DFT results

Na3LiO4 (Amm2, #38); SevenNet-0 (machine-learned potential); ΔH_f -1.10 eV/atom
SrCa3Hf4Sb8 (R-3m); DFT-r2SCAN; cell volume per atom 28.6 Å³/atom
MnBPb (P21/m, #11); optPBE-vdW; D(E) averaged from about 0.2 eV below to about 0.2 eV above E_F 0.785 states/eV per atom; spin polarization near the Fermi level -29.59 %; highest spin moment of any atom 3.094 Bohr magnetons
Pt3Se (Cmcm, #63), at 12 gigapascals; DFT-r2SCAN; cell volume per atom 15.7 Å³/atom